DFT results

PBEsol+D3(BJ) run on AlAsGa5N5 [P3m1], substitutional cadmium on the gallium site (site 1 of 5), 1 in 20 (remark: doubtful: it includes the strain energy of another functional's geometry) finished: substitution energy = 1.8 eV
r2SCAN+D3(BJ) run on TiMo3S6Se2 [Pmm2], neutral Mo vacancy (next to 6 S), 24-atom cell, from the pure elements (remark: doubtful: the cell, or its vacuum, may be too small for this result) finished: defect formation energy = 4.6 eV
r2SCAN+rVV10 run on CoFe4Zr5(110) slab [P4/mmm], 8.8 Å film (remark: doubtful: it includes the strain energy of another functional's geometry) finished: surface energy = 2.1 J/m²
OFR2 run on Ag5InSn [C2/c], substitutional mercury on the indium site, 1 in 4 (remark: doubtful: it includes the strain energy of another functional's geometry) finished: substitution energy = 0.2 eV
BEEF-vdW run on As4In5N [Imm2], substitutional iron on the indium site (next to 2 N), 1 in 15 finished: density of states within about 0.4 eV of the Fermi level = 0.198 states/eV per atom, spin polarisation near the Fermi level = -6.52 %, net spin moment of the cell = 4.486 μB, largest spin moment on one atom = 3.429 μB
DFT (r2SCAN) run on pyrochlore Mo2O7Y2, substitutional indium on the molybdenum site, 1 in 8 finished: density of states within about 0.4 eV of the Fermi level = 0.215 states/eV per atom, spin polarisation near the Fermi level = 99.98 %, net spin moment of the cell = 13 μB, largest spin moment on one atom = 1.366 μB
DFT (r2SCAN) run on TiRuO3 [R-3], neutral Ti vacancy, 40-atom cell, from the pure elements finished: defect formation energy = 5.4 eV
DFT (r2SCAN) run on Sc4Pd2CuGa [R-3m], Al substituting for Ga, 1 in 4 finished: substitution energy = 0.4 eV